Computed values

formula, functional, remark, result
"B for Si in plane 4 (site 3, with 4 Si as neighbours) at a contact of amorphous Ti0.50Si0.50 on Si, sample 6", "r2SCAN (our DFT code, on VASP's structure)", -, segregation energy from the bulk -0.3 eV; shift of the electron barrier 0.684 eV
"Σ5(310) boundary in copper with C in interstice 1, O in interstice 3 and another C replacing the loosely packed host atom", "r2SCAN (our DFT code, on a learned potential's structure)", -, specific resistance 3.496 fΩ m²
"In in a void on the film side of the a-Mo0.33Si0.67/Si interface (sample 3, site 2, coordinated by 1 Mo and 7 Si)", HSE06 + spin-orbit coupling, -, segregation energy from the bulk -1.14 eV; shift of the electron barrier -0.156 eV
Σ17(530) Mo GB with O_Mo at the loose site, "LDA (SIESTA, on a learned potential's structure, single-ζ)", -, specific resistance 1.015 fΩ m²
"Σ13(134) grain boundary in Ir with C at interstitial site 3, F at the roomy substitutional site and O at the tight substitutional site", r²SCAN, -, segregation energy per defect -1.27 eV; boundary energy 0.23 J/m²; excess volume 1.16 Å
O/Ru(0001) (ε = +0.8%), the mean of r2SCAN and BEEF-vdW, -, O adsorption energy at 1/4 ML -2.91 eV; energy of swapping the top two layers under oxygen 0.00 eV/atom
O/Fe(110) (ε = +3%), "RPA (VASP, free layers: 2, layers: 4)", -, O adsorption energy at 1/4 ML -3.19 eV
O on the Rh(111)-supported Ru monolayer with an interlayer of Ir (slab strained by +2%), "BEEF-vdW (Quantum ESPRESSO, free layers: 2, k points: 12, layers: 6)", -, O adsorption energy from 1/2 to 1 ML -1.72 eV
oxygen adsorbed on +4%-strained Ir(111) with a subsurface Os layer, "r2SCAN (our DFT code, free layers: 3, k points: 12, layers: 7)", -, O adsorption energy at 1/4 ML -1.78 eV; O adsorption energy from 1/4 to 1/2 ML -1.36 eV
oxygen on a monolayer of Ti on Zr on Ti(0001) at +1% strain, the mean of r2SCAN and BEEF-vdW, a layer is far from its own lattice, O adsorption energy at 1/4 ML -6.35 eV; change in work function at 1/4 ML -0.11 eV; energy of swapping the top two layers under oxygen 0.17 eV/atom
"bismuth migration along the Si⁰–Si³⁺–O pathway in model A of the interface between (001) silicon and SiO2 (entry 1, with Si–Si bond length 2.39 Å and Si–O–Si bond angle 118°) under an applied strain of -0.5%", "HSE06 (VASP, on a learned potential's structure, mesh: 2)", -, migration barrier 0.83 eV
"Ga_Si point defect in layer 2 of Si0.5Ge0.5/a-Ti0.50(Si,Ge)0.50 interface sample 2 (site 2, coordination environment: 1 Ti, 2 Ge, 2 Si)", a tunnelling model on HSE06 + spin-orbit coupling, -, log10 of the contact resistivity in Ω cm² -8.76
"a Σ3(111) grain boundary in Cu with its roomy atom taken out and S for its tight atom, in a 3-fold cell", "LDA (CP2K, on a learned potential's structure, mesh ang: 28, transmission mesh ang: 130)", -, specific resistance 0.869 fΩ m²
"P substituting for Si in atomic plane 2 of the interface between amorphous Ni0.50(Si,Ge)0.50 and Si0.5Ge0.5 (site 1, coordinated by 3 Ge and 1 Si, sample 4)", r²SCAN, -, "volume added by the dopant -1.35 Å³; energy left once the dopant is taken out 0.0048 eV; volume change left once the dopant is taken out, in size 0.61 Å³"
"Si hopping at the (110) Si/SiO2 boundary (model B, path Si²⁺→Si³⁺→O, entry 9, r(Si-Si) = 2.30 Å, θ(Si-O-Si) = 127°)", "HSE06 (CP2K, on relaxed structures, auxiliary basis: admm-tz2p)", -, formation energy relative to the atom in crystalline Si 4.79 eV
"C jump along Si⁰–Si³⁺–O at Si(110)/SiO2 (model H, entry 38, d_Si–Si = 2.33 Å, θ_Si–O–Si = 137°)", PET-MAD (a learned potential), -, energy change in the hop 4.46 eV
"a-Ti0.50Si0.50/Si (contact sample 1, dopant: Ga_Si, plane 5, site 2, NN: 4 Si)", a tunnelling model on HSE06 + spin-orbit coupling, -, log10 of the contact resistivity in Ω cm² -9.18
a (11-24) grain boundary in Ru with C in hole 3, "LDA (SIESTA, on a learned potential's structure, single-ζ)", -, specific resistance 0.62 fΩ m²
O on the Rh(111)-supported Co monolayer with an interlayer of Cu (slab strained by -2.5%), the mean of r2SCAN and BEEF-vdW, -, O adsorption energy at 1/4 ML -3.16 eV; energy of swapping the top two layers under oxygen 0.34 eV/atom
the insertion of GaF into H3Si-OH, CCSD(T) at the basis limit, -, binding energy of the complex 30.67 kJ/mol; insertion barrier 139.30 kJ/mol; reaction energy 25.55 kJ/mol
H3Si–SiH3 bond insertion by SiH(OH), HSE06 (Psi4), -, singlet-triplet gap of the attacker 140.61 kJ/mol
"O migration along the O–Si⁴⁺–O path at the Si(001)/SiO2 interface (model B, around site 12, Si–O–Si angles 138° and 133°)", HSE, -, migration barrier 1.17 eV
silicon contacted by amorphous Ti0.50Si0.50 (wide sample 1) with Sb in place of Si at site 8 of plane 5 (4 neighboring Si atoms), "r2SCAN (VASP, unrelaxed)", -, segregation energy from the bulk -0.22 eV; shift of the electron barrier -0.401 eV
O adsorbed on monolayer Tc on Co/Ru(0001), "r2SCAN (VASP, four layers)", -, O adsorption energy from 1/2 to 1 ML -3.19 eV